Calculations on MnAlF5 (Immm) (+2.4% biaxial (100) strain at constant perpendicular cell length) with r2SCAN meta-GGA yield a net magnetization of 0.71 μB per atom.
Calculations on CrNi5 (Cmmm) (at the lattice parameters of WNi5) with GGA-PBEsol yield a net magnetization of 0.27 μB per atom.
With GGA-PBEsol, we obtain for V2Mn3Al (Cmmm) (+1.6% uniaxial deformation along [100], cell otherwise fixed) (remark: doubtful) a net magnetization of 0.31 μB per atom.
Calculations on LaCr2SiGeC (P4mm) with rev-vdW-DF2 yield a net magnetization of 0.34 μB per atom.
Calculations on CoIr7 (Fm-3m) with DFT-LDA yield a net magnetization of 0.00 μB per atom.
Calculations on FeGe2 (I4/mcm) (+0.8% biaxial strain in the (110) plane) with r2SCAN meta-GGA yield a net magnetization of 0.59 μB per atom.
With LDA (VWN), we obtain for MnSb2 (I4/mcm) a net magnetization of 1.00 μB per atom.
With TASK, we obtain for GdVO4 (P2/c) (on the lattice of GdTaO4) a net magnetization of 1.17 μB per atom.
Calculations on YCo2P2 (Fmmm) with r2SCAN meta-GGA yield a net magnetization of 0.32 μB per atom.
In the lab, MnCoGe (P63/mmc) shows a saturation moment per atom of 0.92 μB (Ni2In type, approximate). With HSE06 hybrid DFT, we obtain for hexagonal MnCoGe (P6_3/mmc) a net magnetization of 1.59 μB per atom.
With mBEEF, we obtain for MnRhBi (F-43m) a net magnetization of 1.33 μB per atom.
With optB88-vdW, we obtain for TiMnRhSn (F-43m) (at the lattice parameters of TiMnRhGe) a net magnetization of 0.00 μB per atom.
Calculations on Hf2V2CN3 (P4/mmm) with r2SCAN meta-GGA (remark: doubtful) yield a net magnetization of 0.41 μB per atom.
With GGA-PBEsol, we obtain for Cu7Co (Fm-3m) (at the lattice parameters of Rh7Co) a net magnetization of 0.16 μB per atom.
With GGA-PBEsol, we obtain for Ni5AuPd2 (Cmmm) a net magnetization of 0.47 μB per atom.
With BLYP, we obtain for Mn10PbSi (C2/m) a net magnetization of 2.73 μB per atom.